* C12H10Cl2N2Zn (space group P-1): r2SCAN+rVV10 CBM effective mass 5.10 m0
* Y4C3 (space group I-43d): r²SCAN average Bader volume of Y 15.0 Å3, average Bader volume of C 20.7 Å3
* V2Zr2C3 (space group C2/m): r²SCAN elastic constant C46 -18.3 GPa
* Zr4TiZn (space group Cmmm): r²SCAN enthalpy of formation -0.1 eV/atom
* C10H16N2S2 (space group C2/c): r2SCAN+rVV10 CBM effective mass 4.00 m0
* CrCeNa2Se4 (space group P2/m): r²SCAN occupation n_5d per Ce atom 1.9, occupation n_4f per Ce atom 1.2, cerium 4f band centre (filled states only, Fermi level at zero) -0.53 eV, occupation n_3d per Cr atom 4.6, chromium 3d band centre (filled states only, Fermi level at zero) -2.72 eV, occupation n_4p per Se atom 4.8
* Sn2PtBa (space group Cmcm): r²SCAN calculated E_gap 0.0 eV
* InNi4Y2Si3 (space group P-4m2): r²SCAN cell volume per atom 16 Å^3/atom
* Ru2AsP3 (space group Pm): r²SCAN energy separation between the two highest valence bands 0.21 eV
* NiNbHfP (space group P21/m): r²SCAN elastic constant C11 352 GPa, elastic constant C12 141 GPa, elastic constant C13 126 GPa, elastic constant C22 335 GPa, elastic constant C23 139 GPa, elastic constant C33 293 GPa
* In3ZnSc5 (space group P63/mcm): r²SCAN PDOS(E_F) of scandium 3d orbitals per eV per atom of Sc 1.11, PDOS(E_F) of zinc 3d orbitals per eV per atom of Zn 0.011, PDOS(E_F) of indium 5s orbitals per eV per atom of In 0.011, PDOS(E_F) of indium 5p orbitals per eV per atom of In 0.29
* Ga2Ag3Mg2 (space group Immm): r²SCAN absolute value of eQV_zz/h at the gallium nucleus 32.3 MHz, Ga NQR frequency ν_NQR (highest line) 16.8 MHz
* C12H16O6 (space group P-1): r2SCAN+rVV10 m_e* at 7° from a 5.3 m0, conduction-band effective mass at 24° from [11−1] 16 m0, electron effective mass at 19° from the normal to the ab plane 36 m0
* AlRu3Sc4 (space group R-3m): r²SCAN cell volume per atom 17 Å^3/atom
* Na2Rb2SiO4 (space group Pbca): r²SCAN electron effective mass for density of states calculations 0.48 m0, effective DOS N_c (T = 300 K) 8.3e+18 cm⁻³, E_CB2 − E_CB1 1.00 eV, m_h 25 m0, density of states effective mass of holes 14 m0, N_V (300 K) 1.3e+21 cm⁻³
* TiNpAcO6 (space group P312): r²SCAN shortest Ti–O bond length 1.98 angstrom, shortest Np–O bond length 2.13 angstrom, shortest Ac–O bond length 2.55 angstrom
* LiIrCl6 (space group C2): r2SCAN+rVV10 unsigned on-site spin magnetic moment (Ir, w/ SOC) 0.64 μB
* Ga3PtY3Si2 (space group P-62m): r²SCAN occupation n_4d per Y atom 2.2, yttrium 4d band centre (filled states only, Fermi level at zero) -3.00 eV, occupation n_5d per Pt atom 8.9, platinum 5d band centre (filled states only, Fermi level at zero) -4.29 eV, occupation n_4s per Ga atom 1.1, gallium 4s band centre (filled states only, Fermi level at zero) -7.36 eV
* InCe3C (space group Pm-3m): r²SCAN optical dielectric constant (real part, 633 nm) 0.52, imaginary part of the dielectric constant at a wavelength of 633 nm 18
* LaSrSi3 (space group Cmcm): r²SCAN PDOS(E_F) of strontium 4d orbitals per eV per atom of Sr 0.52, PDOS(E_F) of lanthanum 5d orbitals per eV per atom of La 0.41, PDOS(E_F) of lanthanum 4f orbitals per eV per atom of La 0.18, PDOS(E_F) of silicon 3p orbitals per eV per atom of Si 0.25
* Sm3Ga (space group Pm-3m): r²SCAN shear modulus G 27.8 GPa, modulus of elasticity 70.2 GPa, lateral contraction ratio ν 0.26, crystal density 7.92 g/cm^3, hydrostatic bulk modulus 49.3 GPa, universal elastic anisotropy index 0.09
* KTl2F3 (space group Immm): HSE calculated minimum direct band gap 3.83 eV, calculated E_g (with SOC) 3.61 eV, calculated minimum direct band gap with spin-orbit coupling 3.62 eV
* C30H28Co2N6O10 (space group P-1): r2SCAN+rVV10 elastic constant C11 34.2 GPa, elastic constant C12 22.2 GPa, elastic constant C13 15.5 GPa, elastic constant C22 99.2 GPa, elastic constant C23 11.7 GPa, elastic constant C33 29.8 GPa
* Fr8Sb2Te (space group Immm): r2SCAN+rVV10 distance to the convex hull 0.0 meV/atom, crystal density 6.17 g/cm^3, energy of formation including the spin-orbit interaction -0.690 eV/atom
* Co2WB4 (space group Immm): r²SCAN PDOS(E_F) of tungsten 5d orbitals per eV per atom of W 0.30, PDOS(E_F) of cobalt 3d orbitals per eV per atom of Co 0.49, PDOS(E_F) of boron 2p orbitals per eV per atom of B 0.062
* Li2VAsO7C (space group P21/m): r2SCAN shifted to the HSE06 gap refractive index at 589 nm in a direction 30° from the a axis 1.69, refractive index at 589 nm for light polarized along b 1.69, principal index of refraction at λ = 589 nm with vibration direction 27° from c 1.75
* InCuSrP2 (space group C2/m): r²SCAN bandgap pressure coefficient α_P -38.2 meV/GPa, calculated band-gap deformation potential dE_g/d ln V 1.58 eV, hydrostatic bulk modulus 41.4 GPa
* PmCeLi2Se4 (space group P2/m): r2SCAN shifted to the HSE06 gap zero-frequency electronic refractive index 2.31, clamped-ion dielectric permittivity ε(∞) 5.34, index of refraction at 589 nm 2.42, optical anisotropy Δn in the long-wavelength limit 0.093, Δn(589 nm) 0.117, direct absorption onset at α = 1 μm⁻¹ 2.62 eV
* RuAu2F8 (space group P-1): r2SCAN+rVV10 K/G 2.52, longitudinal wave speed c_L 2.55 km s⁻¹, transverse wave speed c_T 1.30 km s⁻¹, average sound velocity 1.45 km s⁻¹, characteristic Debye temperature Θ 178 K, glass limit of κ_lat 0.49 W m-1 K-1
* CrBa2O5 (space group C2/m): r²SCAN average Bader volume of Ba 25.8 Å3, average Bader volume of Cr 7.3 Å3, average Bader volume of O 17.3 Å3
* ZnCuRuMg (space group Pmmm): r²SCAN absorptive part of the interband relative permittivity at 0.5 eV 13, absorptive part of the interband relative permittivity at 0.75 eV 11, absorptive part of the interband relative permittivity at 1 eV 14, absorptive part of the interband relative permittivity at 1.25 eV 22, absorptive part of the interband relative permittivity at 1.5 eV 21, absorptive part of the interband relative permittivity at 2 eV 19
* RbFeSe2O7 (space group R-3m): r2SCAN+U crystal density 3.90 g/cm^3